According to r2SCAN+U, SrCoTeO5 (space group C2/c) has a ΔEf of -1.88 eV atom⁻¹. At the r2SCAN level, InCu5Si (space group P4/mmm, tetragonal) shows a ΔEf of 0.02 eV atom⁻¹. At the r2SCAN level, Ir7Ti (space group Fm-3m, cubic) shows a ΔEf of -0.41 eV atom⁻¹. According to r2SCAN+rVV10, BiBaSb (space group Cmcm, orthorhombic) has a ΔEf of -0.84 eV atom⁻¹. According to r2SCAN+rVV10, PtK2Cl4 (space group P4/mmm, tetragonal) has a ΔEf of -1.61 eV atom⁻¹. Measurements on PtK2Cl4 (P4/mmm) find a formation enthalpy of -1054.4 kJ/mol (298 K). At the r2SCAN+U level, V(PO4)F (space group P-1) shows a ΔEf of -2.50 eV atom⁻¹. At the r2SCAN level, ordered Hf0.5Ti0.5Mo7 (space group Cmmm, orthorhombic) shows a ΔEf of -0.05 eV atom⁻¹. At the r2SCAN+rVV10 level, InZnLaSe3 (space group P2_1/m, monoclinic) shows a ΔEf of -1.27 eV atom⁻¹. According to r2SCAN, U2LaLi3Se6 (space group C2/m, monoclinic) has a ΔEf of -1.71 eV atom⁻¹. According to r2SCAN+rVV10, Ga2Hg3I2 (space group P2/m, monoclinic) has a ΔEf of -0.10 eV atom⁻¹. At the r2SCAN+rVV10 level, UPb2Tl3Te6 (space group C2/m, monoclinic) shows a ΔEf of -0.57 eV atom⁻¹. At the r2SCAN+U level, PuO(CO3) (space group P63/mmc) shows a ΔEf of -2.50 eV atom⁻¹. According to r2SCAN, scheelite-type WEuO4 has a ΔEf of -2.86 eV atom⁻¹. At the r2SCAN level, Rh3PbK3O8 (space group R-3m, rhombohedral) shows a ΔEf of -1.24 eV atom⁻¹. At the r2SCAN+rVV10 level, PbS (space group I4/mmm, tetragonal) shows a ΔEf of -0.59 eV atom⁻¹. In the lab, PbS (rock-salt, Fm-3m) shows a formation enthalpy of -98 kJ/mol. According to r2SCAN, GaAuPd2 (space group P4/mmm, tetragonal) has a ΔEf of -0.47 eV atom⁻¹.